DFT results

crystal, symmetry, theory, mean Bader basin volume (Rb) [Å³], mean Bader basin volume (Ca) [Å³], mean Bader basin volume (Cd) [Å³], mean Bader basin volume (Cl) [Å³]
RbCaCdCl5, C2/c, r2SCAN+rVV10, 28.9, 13.1, 20.2, 35.9